- bare W(100) slab, one impact of a neutral 25 eV He atom, incident along the normal, on a line that passes 0.19 Å from W 1.5 Å below the top and 0.21 Å from W 4.7 Å below the top, slab at 0 K, depths below the host's highest atom, negative above it: r²SCAN molecular dynamics (remark: one trajectory, not a mean) substrate kinetic energy E_k at 11.1 fs 0.38 eV, substrate kinetic energy E_k at 13.7 fs 1.66 eV, substrate kinetic energy E_k at 17.8 fs 1.76 eV, substrate kinetic energy E_k at 19.8 fs 1.72 eV, substrate kinetic energy E_k at 21.8 fs 1.67 eV, substrate kinetic energy E_k at 25.6 fs 1.53 eV
- bare Pt(111) slab, one impact of a neutral 6.8 eV Xe atom, projectile launched 45° from the normal, aimed to miss one top-layer platinum atom by 1.69 Å and another by 0.41 Å, 0 K substrate, depths taken from the highest host atom, negative above it: r²SCAN molecular dynamics (remark: one trajectory, not a mean) substrate kinetic energy E_k at 1.3 fs 0.00 eV, substrate kinetic energy E_k at 24 fs 0.00 eV, substrate kinetic energy E_k at 44.4 fs 0.00 eV, substrate kinetic energy E_k at 64.8 fs 0.00 eV, substrate kinetic energy E_k at 85.6 fs 0.02 eV, substrate kinetic energy E_k at 104 fs 0.36 eV
- initially clean buckled-dimer Si(100)-p(2×2) with 13.5 F atoms added per nm², one impact of a neutral 25 eV Ar atom, incident along the normal, aimed at a point 0.1 Å from the middle of the widest gap between the top atoms, on a line that passes 1.44 Å from F 0.5 Å below the top and 0.89 Å from Si 3.5 Å below the top, slab at 0 K, depths below the host's highest atom, negative above it: r²SCAN molecular dynamics (remark: one trajectory, not a mean) substrate kinetic energy E_k at 672.5 fs 4.18 eV
- bare m-HfO2(-111) surface, one impact of a neutral 75 eV Ar atom, incident along the normal, aimed at a point 0.1 Å from the highest Hf atom, on a line that passes 1.69 Å from O at the top and 0.10 Å from Hf 0.9 Å below the top, slab at 0 K, depths below the host's highest atom, negative above it: r²SCAN molecular dynamics (remark: the pseudopotentials make the closest collision's repulsion too high; one trajectory, not a mean) substrate kinetic energy E_k at 458.8 fs 10.21 eV
- bare Cu(111) slab, one impact of a neutral 25 eV H atom, perpendicular incidence, nominal impact point 0.1 Å from the topmost Cu, incidence axis 0.10 Å from Cu in the top layer and 1.36 Å from Cu 2.1 Å below that layer, T_s = 0 K, depth zero at the host's topmost atom and increasing into the bulk: r²SCAN molecular dynamics (remark: the pseudopotentials make the closest collision's repulsion too high; one trajectory, not a mean; leaves out the loss to the electrons, which may be larger) substrate kinetic energy E_k at 0.1 fs 0.00 eV, substrate kinetic energy E_k at 1 fs 0.00 eV, substrate kinetic energy E_k at 1.9 fs 0.00 eV, substrate kinetic energy E_k at 2.8 fs 0.00 eV, substrate kinetic energy E_k at 3.4 fs 0.34 eV, substrate kinetic energy E_k at 4.4 fs 1.46 eV
- Cl/Si0.5Ge0.5(100)-(2×1) at a coverage of 1 Cl per dimer atom, one impact of a neutral 25 eV Ar atom, incident along the normal, on a line that passes 0.53 Å from Cl 2.0 Å above the top and 1.22 Å from Ge at the top, slab at 0 K, depths below the host's highest atom, negative above it: r²SCAN molecular dynamics (remark: one trajectory, not a mean) substrate kinetic energy E_k at 1.2 fs 0.00 eV, substrate kinetic energy E_k at 7.1 fs 0.00 eV, substrate kinetic energy E_k at 13 fs 0.01 eV, substrate kinetic energy E_k at 19.3 fs 0.50 eV, substrate kinetic energy E_k at 25.7 fs 5.46 eV, substrate kinetic energy E_k at 29.6 fs 9.13 eV